DFT results

crystal & system & method & vertical displacement of CuI at 248.76 fs [Å] & vertical displacement of CuI at 337.05 fs [Å] \\
\hline
I/Cu(111) at a coverage of 1.5 atoms/nm² & recoil ejection of CuI from the surface, recoil of 5.343 eV along the outward normal given to the entire CuI group with the ligands it shares with neighbours, 9 Cu–Cu and 2 I–Cu surface bonds, Cu 2.22 Å beneath the top atom, cell area 0.66 nm², 0 K, one trajectory & r2SCAN molecular dynamics & 3.53 & 4.03 \\